With DFT (PBE), we obtain for LaLuO3 (P63/mmc) (at 4 GPa) (remark: doubtful: it includes the strain energy of another functional's geometry) an enthalpy relative to the R-3c structure of -5.09 meV/atom. With AM05, we obtain for Sc2O3 (R3m) (at 4 GPa) an enthalpy relative to the R-3c structure of 117.4 meV/atom.